1. SrCu in P6$_3$/mmc, at the r2SCAN equilibrium geometry: HSE06 + Boltzmann transport with a constant mean free path (remark: not checked against measurements; without dispersion, so weakly bound layers or chains may lie too far apart) three-axis-averaged transverse orbital Δρ/ρ(0) at Bℓ = 100 T nm (ℓ the mean free path) 3.3 %, three-axis-averaged transverse orbital Δρ/ρ(0) at Bℓ = 1000 T nm (ℓ the mean free path) 74 %, longitudinal orbital MR (three-axis average, field × mean free path = 100 T nm) 1.2 %, longitudinal orbital MR (three-axis average, field × mean free path = 1000 T nm) 23 %
2. ZrO$_2$:In (Pca2₁, 6.25% cation-site substitution, 1.56% of O sites vacant for charge balance), (111) thin film under +2% epitaxial strain, equal biaxial, one Zr$_{30}$In$_2$O$_{63}$ SQS supercell, single-domain, Cartesian 1 along the longest lattice vector of the polar cell, 3 along +P with fluorite as the zero of polarization: PBEsol (remark: not checked against measurements) piezoelectric charge constant d$_{33}$,f of a clamped film, perpendicular to the film plane 0.19 pm/V
3. amorphous In-Ga-Zn-O (In:Ga:Zn = 1:2:1), O atom (bonded to 2 Ga and 1 Zn; 3.85 Å from the defect) at interstitial H (charge -1; as H on metal; nearest metals Zn at 1.5 Å, Ga at 2.1 Å, In at 3.3 Å, Zn at 3.4 Å and Ga at 3.5 Å): LAK on r²SCAN geometries (remark: such values missed their lab check; a learned potential made the glass; usually not the lowest form at this charge; includes a lasting rearrangement of the glass) ¹⁷O C_Q 5.68 MHz
4. La3Ni4Si4 in Immm, r2SCAN structure, axes a < b < c: PBEsol (ρ₀λ)_a, constant mean free path 12.4 ×10⁻¹⁶ Ω m², (ρ₀λ)_b, constant mean free path 13.4 ×10⁻¹⁶ Ω m², product of bulk resistivity and electron mean free path for current along c, with constant mean free path 20.7 ×10⁻¹⁶ Ω m², ratio λ/⟨σ⟩ of mean free path to direction-averaged conductivity (constant λ) 14.7 ×10⁻¹⁶ Ω m²
5. Al$_{0.75}$Sc$_{0.25}$N in the sodium chloride structure with Mg occupying 2.08% of the cation positions and O occupying 2.08% of the anion positions, fully relaxed, single Al$_{35}$Sc$_{12}$MgN$_{47}$O SQS: HSE06 on r²SCAN+rVV10 geometries (remark: the same calculation in r2SCAN+rVV10 missed its lab check) relative energy with respect to the wurtzite phase 152.7 meV per formula unit
6. beta-SiC, vanadium replacing C, at the chemical-potential limit giving the lowest formation energy, Δμ(V) = -1.01 eV, Δμ(C) = -0.4 eV (elemental references): r²SCAN with HSE06 band edges (remark: not checked against measurements) charge-state +2 formation energy (E$_F$ at the VB maximum) 4.34 eV, charge-state +1 formation energy (E$_F$ at the VB maximum) 5.67 eV, charge-state 0 formation energy (E$_F$ at the VB maximum) 7.54 eV, charge-state -1 formation energy (E$_F$ at the VB maximum) 10.15 eV, defect formation energy E^f for a mid-gap Fermi level 6.57 eV
7. bulk InP (F-43m) in which 3.12% of the phosphorus sites are occupied by germanium (impurity density 6.1×10²⁰ cm⁻³), periodic doping, neutral charge state, lattice vectors held at pristine r2SCAN+rVV10 values, SOC off: r2SCAN (remark: not checked against measurements) v$_{doped}$/v$_{undoped}$ (band velocity at the Fermi surface, supercell folding corrected) 1, spectral weight of the band crossing E$_F$ after unfolding 70 %, relative Ge weight in the band's Fermi-surface states 12 %, projected weight of the undoped band on the atom to be replaced, at the Fermi surface 2.3 %
8. amorphous SiO2 with 4.1 OH per nm², reaction O-H* + SiH4 → O-SiH3* + H2 (first ligand exchange), 1.45 nm² cell: transition-state theory on RPBE//r²SCAN+rVV10 (remark: r2SCAN+rVV10 missed its lab check on barriers; one patch of a glass that a learned potential made) log10 of the gas-surface reaction rate in s⁻¹ per free site at a reactant gas pressure of 1 Torr and 100 °C -19.3, log10 of the gas-surface reaction rate in s⁻¹ per free site at a reactant gas pressure of 1 Torr and 200 °C -14.8, log10 of the gas-surface reaction rate in s⁻¹ per free site at a reactant gas pressure of 1 Torr and 300 °C -11.8, log10 of the gas-surface reaction rate in s⁻¹ per free site at a reactant gas pressure of 1 Torr and 400 °C -9.8